DFT-PBE run on hafnium dioxide (HfO2) (No. 136), with the lattice vectors of VO2 finished: nearest-neighbor distance averaged over all atoms = 1.923 Å, average nearest-neighbor distance at the 6-coordinate Hf site = 1.935 Å
DFT-PBE run on zinc metasilicate (ZnSiO3) (No. 155), +2% biaxial strain in (0001), no Poisson relaxation finished: nearest-neighbor distance averaged over all atoms = 1.873 Å, minimum distance from Si to its nearest neighbors = 1.821 Å, longest center-to-vertex distance in the Si coordination polyhedron = 1.879 Å